DFT results

| compound | case | method | remark | initial-state contribution to the O 1s binding energy shift from the average over O atoms in the defect-free film [eV] | initial-state O 1s core-level binding energy shift relative to the same atom in the defect-free structure [eV] |
|---|---|---|---|---|---|
| a-InGaZnO4 at a low density of 4.75 g/cm³ | O atom (bonded to 1 Ga and 2 Zn; 3.84 Å from the defect) at interstitial H (charge +1; as a hydroxyl; nearest metals Ga at 2.4 Å, Ga at 2.6 Å, Zn at 2.7 Å, Zn at 2.9 Å and In at 3.2 Å) | DFT (r2SCAN) | not checked against measurements; a learned potential made the glass; without the cell's charged background, about 0.2 eV higher per unit of positive charge; with the core hole its sign may differ | -0.10 | 0.26 |